Computed values

The neutral point defect Vac(C) (site 2 of 3) in V2Zr4C3N3 (P3m1, no. 156) (36-site supercell, all Δμ = 0 relative to the elemental phases) was studied in PBEsol (remark: doubtful: the cells may differ in a second way, such as a distortion that only some of them made, so their differences needn't come from the stated change), where its defect formation energy equals 0.99 eV.

Within mBEEF, the neutral point defect V(Li) in MnLiAsO5 (P-1, no. 2) (32-site supercell, all Δμ = 0 relative to the elemental phases) (remark: doubtful: it includes the strain energy of another functional's geometry) is found to have a defect formation energy of 5.03 eV.

Within optB88-vdW, the neutral point defect Au(Ga) in GaAuY4O (P21/m, no. 11) (28-site supercell, all Δμ = 0 relative to the elemental phases) (remark: doubtful: it includes the strain energy of another functional's geometry) is found to have a defect formation energy of -0.47 eV.

The neutral point defect V(Hf) in SnHfTe4 (Cmc21, no. 36) (36-site supercell, all Δμ = 0 relative to the elemental phases) was studied in HSE06+D3(BJ) (remark: doubtful: it includes the strain energy of another functional's geometry), where its defect formation energy equals 5.20 eV.

The neutral point defect V(Te) in YAsTe (P4/nmm, no. 129) (48-site supercell, all Δμ = 0 relative to the elemental phases) was studied in LDA (remark: doubtful: it includes the strain energy of another functional's geometry), where its defect formation energy equals 1.97 eV.

The neutral point defect V(Cu) (10-fold site) in Al8Cu3Co3 (P-1, no. 2) (28-site supercell, all Δμ = 0 relative to the elemental phases) was studied in PBEsol (remark: doubtful: it relaxed to a cell whose proportions differ from the given one's by over 8%), where its defect formation energy equals 1.04 eV.

The neutral point defect Ti(Ga) (site 1 of 2) in Ga6Ti (P63/mmc, no. 194) (28-atom supercell, Ga-rich conditions) was studied in r2SCAN, where its defect formation energy equals 1.33 eV.

Within LDA, the neutral point defect As(Al) (site 3 of 5) in Al7InAs8 (Pmm2, no. 25) (32-site supercell, all Δμ = 0 relative to the elemental phases) (remark: doubtful: it includes the strain energy of another functional's geometry) is found to have a defect formation energy of 2.24 eV.

The neutral point defect V(Ti) in Pd9Ti2Mg (P4/mmm, no. 123) (48-site supercell, all Δμ = 0 relative to the elemental phases) was studied in r2SCAN+SOC (remark: doubtful: it includes the strain energy of another functional's geometry), where its defect formation energy equals 4.04 eV.

The neutral point defect V(Bi) (site 2 of 2) in Bi3La6SbTe2 (C2/m, no. 12) (36-site supercell, all Δμ = 0 relative to the elemental phases) was studied in HSE06 (remark: doubtful: it includes the strain energy of another functional's geometry), where its defect formation energy equals 3.58 eV.

Within PBEsol, a neutral Mo-on-Al antisite (next to 9 Al and 3 Mo) in MoCuAl10 (P-1) (36-atom cell, from the pure elements) is found to have a defect formation energy of 0.14 eV.

Within r2SCAN, the neutral point defect Se(i) in Sc4As3Se (Pm-3m, no. 221) (32-site supercell, all Δμ = 0 relative to the elemental phases) is found to have a defect formation energy of 3.95 eV.

The neutral point defect Ta(i) in RuTa3Se8 (Cm, no. 8) (24-site supercell, all Δμ = 0 relative to the elemental phases) was studied in optB88-vdW (remark: doubtful: it includes the strain energy of another functional's geometry), where its defect formation energy equals 0.63 eV.

Within r2SCAN, the neutral point defect Si(Ge) (site 2 of 2) in Sn5Ge2Si5 (P3m1, no. 156) (36-site supercell, all Δμ = 0 relative to the elemental phases) is found to have a defect formation energy of 0.13 eV.

Within r2SCAN+rVV10, the neutral point defect V(Te) in a sheet of TeSe2 (36-atom supercell, Se-rich conditions) (remark: doubtful: it includes the strain energy of another functional's geometry) is found to have a defect formation energy of 3.24 eV.

Within PBEsol, the neutral point defect V(Pt) (site 2 of 3) in AuPt5Mg2 (Pbam, no. 55) (32-site supercell, all Δμ = 0 relative to the elemental phases) is found to have a defect formation energy of 1.64 eV.

Within HSE06, the neutral point defect N(i) in Au5SiSb (P4/mmm, no. 123) (28-site supercell, all Δμ = 0 relative to the elemental phases) (remark: doubtful: it includes the strain energy of another functional's geometry) is found to have a defect formation energy of 2.98 eV.

Within HSE06, a neutral Sb vacancy in BaPd2SnSb (P4/nmm) (30-atom cell, from the pure elements) (remark: doubtful: it includes the strain energy of another functional's geometry) is found to have a defect formation energy of 2.00 eV.

Within OFR2, a neutral Rh-on-Ir antisite in Ti2IrRh9 (P4/mmm) (48-atom cell, from the pure elements) (remark: doubtful: it includes the strain energy of another functional's geometry) is found to have a defect formation energy of 0.06 eV.

Within PBEsol, the neutral point defect V(Rh) (site 1 of 3) in Rh5Ba2Ge4 (Fmmm, no. 69) (33-site supercell, all Δμ = 0 relative to the elemental phases) is found to have a defect formation energy of 1.80 eV.

The neutral point defect V(Au) in a sheet of InAuTe2 (32-site supercell, all Δμ = 0 relative to the elemental phases) was studied in HSE06, where its defect formation energy equals 1.06 eV.

Within OFR2, the neutral point defect He(i) in Nb2Ba3LiO9 (P-3m1, no. 164) (30-site supercell, all Δμ = 0 relative to the elemental phases) (remark: doubtful: it includes the strain energy of another functional's geometry) is found to have a defect formation energy of 0.01 eV.

The neutral point defect V(Mo) (site 1 of 4) in Mo4S2SeTe5 (P3m1, no. 156) (36-site supercell, all Δμ = 0 relative to the elemental phases) was studied in r2SCAN+rVV10, where its defect formation energy equals 3.68 eV.

Within HSE06, the neutral point defect Ni(Al) in Al3CuNiPdY3 (P3, no. 143) (27-site supercell, all Δμ = 0 relative to the elemental phases) (remark: doubtful: it includes the strain energy of another functional's geometry) is found to have a defect formation energy of 1.09 eV.